We ran PBEsol + non-self-consistent spin-orbit coupling on rescaled r2SCAN geometries on a freestanding 1.77-nm-thick (110)-oriented thin film of Ir (Fm-3m, #225) (13 atomic layers thick, [001] transport direction, T = 300 K) (remark: not checked against measurements) and found that its ballistic conductance per width is 23.4 G₀/nm, its ballistic conductance per cross-sectional area is 1.03 ×10¹⁵ S/m², its ratio to the bulk's ballistic conductance per area is 0.529 and its ratio to the bulk's conductivity (at the same constant relaxation time) is 0.269.